DFT results

compound; space group; case; method; remark; result
wurtzite-structure GaN with 41.7% of its cation sites occupied by Sc; -; (0001) film at +1% biaxial strain, one quasi-random Ga28Sc20N48 cell; r2SCAN+rVV10; -; "effective coordination number (ECN) of Ga 4.0; mean bond distance of Ga to its bonded neighbours 1.971 Å; effective coordination number (ECN) of Sc 4.0; mean bond distance of Sc to its bonded neighbours 2.086 Å; effective coordination number (ECN) of N 3.9; mean bond distance of N to its bonded neighbours 2.011 Å"
Lu-doped polar orthorhombic ZrO2 (Pca2₁) with Lu on 6.25% of cation sites and charge-compensating vacancies on 1.56% of O sites; -; stress-free, one quasi-random Zr30Lu2O63 cell, uniform polarization reversal with the polar and spacer layers swapping roles; DFT-LDA; "the same calculation in r2SCAN+rVV10 missed its lab check; real films switch at far lower fields"; "homogeneous-switching coercive field from the path's steepest slope, forward 10.0 MV/cm; ideal coercive field from the steepest point of the switching energy profile, backward 7.8 MV/cm"
amorphous SiBCN with 8 at.% H (Si28B24N54C8H10 model); -; reaction Si-C + H2O → Si-OH + H-C of one molecule with one Si-C bond, at one 2.01 Å bond picked as typical, with the attacked Si bonded to 2 N and 2 C, and the leaving C to 4 Si at angles of 91°, 115° and 117° to the bond; PBE0-D3(BJ) on r2SCAN+rVV10 geometries; "not checked against measurements; the glass is a bond-switching model; this glass's gap and easiest reactions may be those of defects"; pre-reaction complex (PRC) formation energy from the free gas molecule and the empty glass host 3.73 eV
InGaZnO4 (amorphous, low density, 4.75 g/cm³); -; "Ga atom (bonded to 4 O; 2.82 Å from the defect) at interstitial H (charge -1; as a hydroxyl; nearest metals Ga at 2.3 Å, Zn at 2.5 Å, Ga at 2.7 Å, Ga at 2.8 Å and Zn at 3.0 Å)"; r2SCAN meta-GGA; "such values missed their lab check; a learned potential made the glass; it may ionize in a larger cell; metals trap two of the electrons, and in HSE06 such forms are almost never as stable as charge +1; includes a lasting rearrangement of the glass"; "⁷¹Ga quadrupole coupling constant (C_Q) -12.3 MHz; quadrupolar asymmetry parameter ηQ 0.89"
polar orthorhombic Hf0.5Zr0.5O2 (space group 29) with a cation-site Ge fraction of 6.25%; -; clamped to the polar phase's (001) plane at -3% biaxial strain, in its own lowest orientation, one quasi-random Hf15Zr15Ge2O64 cell; r2SCAN meta-GGA; not checked against measurements; "pseudocubic short-axis length 4.878 Å; intermediate pseudocubic lattice parameter 5.143 Å; longest pseudocubic axis 5.351 Å"
H-covered Si(001)-2×1, strained by −3.0% in its plane; -; reaction H(g) + H* → H2(g) (abstraction by a radical) at a surface Si atom, 2.22 nm² cell; HSE06-D3(BJ)//r2SCAN+rVV10; "r2SCAN+rVV10 missed its lab check on barriers; no saddle was found"; effective energy barrier including the desorption step (largest climb from any state to any later state) 0.07 eV
zinc-blende GeSi; F-43m; Ni on Si's site, ordered model, neutral; PBEsol (partly with r2SCAN force constants) + T-matrix and Boltzmann transport; "the same calculation in r2SCAN missed its lab check; rough, as its electronic state depends on the k-points; the real, disordered material conducts heat much less well; the force constants are rough; sensitive to a small gap between the defect's levels"; "threshold defect concentration (10% decrease in lattice thermal conductivity κ_lat, 300 K) 5.7e+17 cm⁻³; threshold defect concentration (50% decrease in lattice thermal conductivity κ_lat, 300 K) 1.3e+19 cm⁻³"
ScRu3C; Pm-3m; r2SCAN structure; r2SCAN with spin–orbit coupling + Boltzmann transport with a constant mean free path; not checked against measurements; "Δρ⊥/ρ0 (orbital, averaged over three axes, Bλ = 100 T·nm) 0.55 %; Δρ⊥/ρ0 (orbital, averaged over three axes, Bλ = 1000 T·nm) 27 %; orbital Δρ/ρ (B ∥ I, three-axis average, Bℓ = 100 T nm) 0.053 %; orbital Δρ/ρ (B ∥ I, three-axis average, Bℓ = 1000 T nm) 0.94 %"
gas-phase ion-pair formation e⁻ + HfCp2Me → HfCpMe⁺ + Cp⁻ + e⁻; -; -; r2SCAN-D4//ωB97X-D3(BJ); not checked against measurements; Eth (thermochemical, 0 K) 8.87 eV
MoO2(NH)Br bound to the (001) face of β-Mo2N terminated by both molybdenum and nitrogen; -; -; optB88-vdW//rev-vdW-DF2; "the same calculation in rev-vdW-DF2 missed its lab check; the program warned about an electronic state"; formation energy w.r.t. Mo(s) + HBr(g) + NH3(g) + H2O(g) + H2(g) -5.06 eV
Si dangling bond backed by two Si and one Ge near the interface of the HfO2/SiO2 stack on Si0.75Ge0.25(001) strained to Si; -; 0.4 Å into the Si0.75Ge0.25 from interface 1, the upper (001) face of Si0.75Ge0.25 against SiO2, total charge 0, reaction: among the atoms of Si• + HF, a step that breaks Ge-Si, Hf-F and O-H and forms Si-F and Si-H; HSE06 hybrid DFT; "one path at one site in one model; a more direct path may be much lower; not checked against measurements"; "forward energy barrier 2.98 eV; activation energy for the reverse reaction, Ea,r 2.06 eV"
gaseous Rh(Me-amd); -; name: (N,N'-dimethylacetamidinato)rhodium; B2GP-PLYP-D3(BJ)//ωB97X-D3(BJ); "not checked against measurements; a ground state's spin is unsure"; vertical detachment energy of the anion 0.54 eV
amorphous Si3N4 with 4.3 NH2 and 4.3 NH per nm²; -; "reaction Ru(tmm)(CO)3 → Ru(tmm)(CO)2* + CO (Ru(tmm)(CO)3 = tricarbonyl(trimethylenemethane)ruthenium) at a full inhibitor layer of 1,2,4-triazole (bound by triazole + NH2* → C2H2N3* + NH3; 3.4 per nm²), 1.16 nm² cell, gas at 10 Pa"; transition-state theory on HSE06-D3(BJ)//r2SCAN+rVV10; "not checked against measurements; a higher saddle may lie on the way; its edge-sharing tetrahedra may be unusually reactive; one patch of a glass that a learned potential made; the slab has a lower form; with estimated vibrations"; log10 of the surface reaction rate constant relative to the adsorbed state, k in s⁻¹, T = 250 °C -5.8
gas-phase dissociative electron attachment e⁻ + TiCp(OMe)3 → TiCp(OMe)2 + OCH3⁻; -; -; ωB97M-V//ωB97X-D3(BJ); not checked against measurements; Eth (thermochemical, 0 K) 1.89 eV
Li2PtSb; F-43m; r2SCAN structure; r2SCAN with spin–orbit coupling + Boltzmann transport with a constant relaxation time; the same calculation in r2SCAN missed its lab check on Hall coefficients for a constant mean free path; low-field Hall coefficient R0 at T = 295 K 2.54 ×10⁻¹⁰ m³/C
180° ferroelectric domain wall lying in the (10-10) plane of wurtzite Al0.500Sc0.500N; -; the zigzag inversion boundary IDB*, one random arrangement of 216 sites; HSE06 on r2SCAN+rVV10 geometries; not checked against measurements; "domain wall formation energy (DWE) 129 mJ/m²; mean barrier for uniform one-step translation of the domain wall without kinks or nuclei 135 mJ/m²"